Simulation summary

[r2SCAN] TiNbB3 in Cmcm (remark: metallic, and in good metals electrons carry most of the heat): B/G = 1.13, longitudinal sound velocity v_L = 9.89 km s⁻¹, shear wave velocity = 6.30 km s⁻¹, average sound velocity = 6.92 km s⁻¹, θ_Debye = 967 K, minimum lattice thermal conductivity κ_min = 2.8 W/m-K
[r2SCAN] Zr5Al in P-62m: absorption cross section per particle volume (C_abs/V) for a small sphere immersed in water, 400 to 700 nm = 13 μm²/μm³, absorption cross section per particle volume (C_abs/V) for a small sphere immersed in water, 700 to 1350 nm = 3.5 μm²/μm³
[r2SCAN] Cr2MnNi9 in P4/mmm: reflectivity (450 nm) = 62 %, reflectivity (550 nm) = 66 %, reflectivity (633 nm) = 57 %, reflectivity (650 nm) = 55 %
[r2SCAN shifted to the HSE06 gap+SOC] PbAc2S4 in I-42d: RI (long-wavelength limit) = 2.76, electronic contribution to the dielectric constant = 7.60, real refractive index (589 nm) = 3.00, optical anisotropy Δn in the long-wavelength limit = 0.051, birefringence at 589 nm = 0.084, Abbe number = 8.0
[r2SCAN] La2MgGa6 in P-3m1: interband imaginary permittivity ε″ at 0.5 eV = 52, interband imaginary permittivity ε″ at 0.75 eV = 43, interband imaginary permittivity ε″ at 1 eV = 58, interband imaginary permittivity ε″ at 1.25 eV = 46, interband imaginary permittivity ε″ at 1.5 eV = 38, interband imaginary permittivity ε″ at 2 eV = 31
[r2SCAN] NaBa2Fe2N3 in C2/c: net spin moment = 0.0 μB per atom
[r2SCAN] Ba2Ag4Sn3Sb in P-4m2: absorption cross section per particle volume (C_abs/V) for a small sphere immersed in water, 400 to 700 nm = 22 μm²/μm³, absorption cross section per particle volume (C_abs/V) for a small sphere immersed in water, 700 to 1350 nm = 7.9 μm²/μm³
[r2SCAN] Ba2SrTaO6 in P21/c: elastic tensor component C46 = 8.1 GPa
[r2SCAN+rVV10] LaPdTe in P-6m2: Fermi-level DOS including spin-orbit effects = 0.85 per eV per atom
[r2SCAN] LaFeSi2 in P2_1/m: elastic tensor component C46 = 0.1 GPa
[r2SCAN] Sc4CP2 in Pbam: average Bader volume of Sc = 11.4 Å^3, average Bader volume of C = 20.9 Å^3, average Bader volume of P = 29.4 Å^3
[r2SCAN] Ta3NiB7 in Cmcm: ρλ figure of merit along the worst transport axis = 16.3 ×10⁻¹⁶ Ω m²